crystal & space group & theory & remark & highest phonon wavenumber at q = 0 (without LO–TO splitting) [cm-1] \\
\hline
MoZn$_4$Cd$_2$ & I4/mmm & MACE-MPA-0 (machine-learned potential) & without LO-TO splitting & 236 \\
Hg$_2$MgSSe$_2$ & P-3m1 & PET-MAD-S 1.6 (machine-learned potential) & without LO-TO splitting & 248 \\
K4IrS4 & C2/m & r²SCAN & not the ground state; without LO-TO splitting & 380 \\
Na2YLaO4 & P2/m & PBEsol & without LO-TO splitting & 491 \\